DFT results

Si3CSn2 (Cm) was studied in r2SCAN, where its atomic volume equals 20.3 Å^3/atom.
LiTlZnSe2 (C2/m) was studied in HSE06, where its atomic volume equals 24.6 Å^3/atom.
MgHgTe2 (Pmn2_1) was studied in PET-OMAD-S+D3(BJ) (machine-learned potential), where its atomic volume equals 32.7 Å^3/atom.
Within SevenNet-0 (machine-learned potential), La4YAu5 (P4/mmm) is found to have an atomic volume of 26.3 Å^3/atom.